Computed values

Task: estimate the r2SCAN result for CdZn2Te3 (space group Cc) (+1.5% biaxial strain in the (001) plane, other dimensions held).
Answer: static k value 11

Q: What does AM05 give for tetragonal Ag1 Hf1 Pt2 (space group I4/mmm)?
A: The calculated VBM–CBM gap is 0.0 eV.